First-principles data

1. BN (F-43m), magnesium–beryllium defect pair (Mg_B–Be_B), charge -1, spin 1/2, about Cs symmetry, nucleus: N with 4 B at 1.54 to 1.57 Å, 2.31 Å from the atom with the most spin, mean of 2 alike: HSE06 p contribution to the site's PAW-sphere spin magnetisation 0.046 electrons
2. a-Si:H with 10 at.% H (H12Si108 model), reaction Si-H + CH3OH → Si-OCH3 + H2 of one molecule with one Si-H bond, cleaving one typical 1.5 Å bond, attacked Si center with r_Si–H = 1.50 Å and r_Si–Si = 2.33/2.35/2.48 Å, leaving H coordinated by 1 Si: r²SCAN+rVV10 (remark: a learned potential made the glass; some cells of the glass have a lower form) zero-point correction ΔE_ZPE for the intact molecule adjacent to the bond before reaction (vs. isolated molecule and pristine glass) 0.04 eV, change in zero-point energy on reaction, from the free gas and the empty glass to the reacted glass and the free by-product -0.14 eV
3. amorphous oxide with a metal composition of In:Ga:Zn = 1:3:2, Ga atom (bonded to 4 O at 1.81 to 1.89 Å), defect-free, melt-quenched sample 6: LAK on r²SCAN geometries (remark: such values missed their lab check; a learned potential made the glass) nuclear quadrupole coupling constant C_Q of ⁷¹Ga 11.0 MHz
4. a-InGaO (In:Ga = 1:2), O atom (bonded to 1 In and 2 Ga; 3.34 Å from the defect) at an O vacancy (charge +2; the missing O was bonded to 2 Ga; nearest metals Ga at 1.9 Å, Ga at 2.7 Å, Ga at 2.8 Å, In at 2.8 Å and Ga at 3.1 Å): r2SCAN (remark: not checked against measurements; a learned potential made the glass; without the cell's charged background, about 0.2 eV higher per unit of positive charge; with the core hole its sign may differ) O 1s XPS binding energy shift (initial-state approximation) referenced to the mean of all O sites in the defect-free film -0.09 eV, initial-state O 1s core-level binding energy shift relative to the same atom in the defect-free structure 0.20 eV
5. H interstitial close to the Si(001)/Si2N2O interface, 0.4 Å from interface 2 in a-Si2N2O, bonded to 1 N for q = +1 and to 1 N for q = -1: TASK (remark: one site in one model; one charge is only metastable; the H stays a proton, with its electrons on the stack's own atoms; the same calculation in HSE06 missed its lab check) ε(+1/0) − E_VBM, Si 1.59 eV, ε(+1/-1) − E_VBM, Si 1.15 eV
6. H3PO4-assisted hydrolysis of the Si–O bond in the SiO2 cluster model Si(OSiH3)2F-OSiH3 in aqueous solution, associative pathway, 3 additional explicit waters, etchant concentration 1 mol/L: LC-ωPBE-D3(BJ)/SMD//B3LYP-D4 (remark: this method missed its lab check) Gibbs energy ΔG of the 2nd intermediate (addition complex) relative to the infinitely separated reactants at 25 °C 49.8 kJ mol⁻¹
7. AlNb3 (Pm-3n), free-standing 0.59 nm diameter [100] nanowire, 8 atoms per unit cell, composition Al2Nb6: PBEsol on rescaled r²SCAN geometries (remark: this method missed its lab check on elements' work functions) work function 3.78 eV
8. SiO2(101) surface (α-cristobalite) bearing 4.9 OH/nm² as single silanols, reaction O-VOCl2* + NH3 → O-VOCl(NH2)* + HCl (co-reactant's ligand exchange; following O-H* + VOCl3 → O-VOCl2* + HCl; the grafted V is bonded to one O of the surface), 1.63 nm² slab cell: RPBE//r²SCAN+rVV10 (remark: not checked against measurements) E_ads before reaction (negative = bound) -0.32 eV, E_rxn (separated products vs. separated reactants) 0.60 eV, energy change from the separated reactants to the separated products, at the energetically preferred site found 0.57 eV, reaction energy ΔE, separated reactants → adsorbed products (before desorption) 0.58 eV, energy of desorption of the gaseous product 0.02 eV
9. interstitial H near the interface of Al2O3 on As-terminated GaAs(001), 8.8 Å into the GaAs from interface 1, the upper As-terminated (001) face of GaAs against Al2O3, bonded to 1 As + 1 Ga at charge +1, bonded to 1 Ga at charge -1: HSE06 (remark: one site in one model) total spin magnetisation in charge state +1 0.00 μ_B, minimum bond length at the H atom (H–As bond), charge state +1 1.526 Å, IAO charge on the hydrogen atom (q = +1) -0.05 e
10. corundum (Al2O3), nickel in an interstitial position (Ni_i), total magnetic moment 2 μB for q = +2 and 1 μB for q = +1: HSE06 (remark: from an extrapolated curve; such barriers missed their lab check, and real ones can be far lower) classical electron capture barrier at charge +2 from the configuration coordinate diagram 0.82 eV
11. hydroxylated β-Ga2O3(010), with 5.8 terminal OH and 5.8 bridging OH per nm², adsorbed product of the step O-H* + AlMe2(OiPr) → O-AlMe(OiPr)* + CH4, coverage 0.73 per nm²: r²SCAN on r²SCAN+rVV10 geometries (remark: the product may have lower forms) adsorbate-induced vacuum level shift relative to the adsorbate-free surface -0.15 eV
12. Te-doped InAlP2 (P4̅m2), 1.56% Te_P, 3.4×10²⁰ cm⁻³, ordered alloy phase, periodic dopants in the neutral charge state, undoped r2SCAN lattice vectors, spin-orbit effects omitted: LAK on r²SCAN geometries (remark: not checked against measurements) change in energy on doping of the lowest level arising from the conduction band edge splitting -0.090 eV, Bloch spectral weight of the lowest-lying level of the split CB edge 46 %, energy shift on doping of the second-lowest component of the split conduction band minimum 0.008 eV, spectral weight of the second-lowest CBM-derived level 50 %
13. a-InZnO (In:Zn = 5:1), In atom (neighbours O at 2.06, 2.10, 2.11, 2.15 and 2.22 Å; nearest metal In at 3.14 Å; 2.58 Å from the defect) at interstitial H (charge +1; as a hydroxyl; nearest metals In at 2.6 Å, In at 2.6 Å, In at 2.6 Å, In at 2.8 Å and In at 3.4 Å): LAK ΔSCF on r²SCAN geometries (remark: not checked against measurements; a learned potential made the glass; without the cell's charged background, about 0.2 eV higher per unit of positive charge) ΔBE(In 3d) relative to the In mean in the defect-free film -0.11 eV
14. MgO (Fm-3m), B on Mg's site next to Sc on Mg's site, charge +1, spin 1/2, about Cs symmetry, nucleus: O with 5 Mg at 1.97 to 2.05 Å, 2.77 Å from the atom with the most spin: HSE06 p contribution to the site's PAW-sphere spin magnetisation 0.020 electrons
15. second intermediate along the H3PO4-mediated Si–N hydrolysis pathway of an aqueous SiF3-NHSiF3 cluster representing Si3N4, 3 further explicit waters, etchant at 1 mol/L, associative path; at this point: adduct: B3LYP-D4/C-PCM distance between the central Si and the leaving N 1.834 Å
16. association complex formed by NbBr5 and SiH(CH3)3 in the gas phase before they exchange ligands to yield NbHBr4 and SiBr(CH3)3, spin-zero state: ωB97M-V//ωB97X-D3(BJ) (remark: not checked against measurements) enthalpy minus the summed enthalpies of the isolated reactants, all at 298 K -47.0 kJ mol⁻¹